crystal; theory; remark; adsorption energy referenced to the isolated gas-phase atom (negative if bound) [eV]
B/GaN(10-10) (single adatom, bare surface); HSE06+D3(BJ)//r²SCAN+rVV10; "not checked against measurements; the adatom is metastable, as it's lower once it enters or rearranges the surface"; -4.846